DFT results

InGaZnO$_{4}$ in the amorphous phase, O atom (bonded to 1 In, 1 Ga and 1 Zn; to 1 In, 1 Ga and 2 Zn without the defect; 3.61 Å from the defect) at an O vacancy holding two H (charge 0; as one H on metal and a hydroxyl; the missing O was bonded to 3 In; nearest metals In at 2.0 Å, In at 2.1 Å, In at 2.3 Å, Zn at 3.0 Å and Zn at 3.2 Å) by DFT-r2SCAN (remark: such values missed their lab check; a learned potential made the glass; it may ionize in a larger cell; includes a lasting rearrangement of the glass) -> ¹⁷O quadrupole coupling C_Q (eQV_zz/h) 5.77 MHz, electric field gradient asymmetry parameter 0.40